DFT results

Calculations on orthorhombic LaRu2B6 in #71 with r²SCAN yield a magnetic moment of 0.00 μB/atom.

With r2SCAN+rVV10, we obtain for Cs2I3 in P4/mmm a magnetic moment of 0.00 μB/atom.

With r²SCAN, we obtain for orthorhombic Eu3B2N4 in #71 a magnetic moment of 2.33 μB/atom.

With r²SCAN, we obtain for Si-III a magnetic moment of 0.00 μB/atom.